crystal; symmetry; case; functional; result
BeZn3S4; P-43m; -; SCAN+rVV10; ΔHf -1.04 eV atom⁻¹
Ca2PdAu; Fm-3m; (110) surface, 7.5 Å film; GGA-PBEsol; electron work function 3.05 eV